At the r²SCAN level, V$_{5}$Mn$_{4}$Cu in P4/mmm shows a cell volume per atom of 11.8 Å^3/atom.

At the GGA-PBEsol level, AgCu$_{2}$Al$_{5}$ in Cm shows a cell volume per atom of 14.7 Å^3/atom.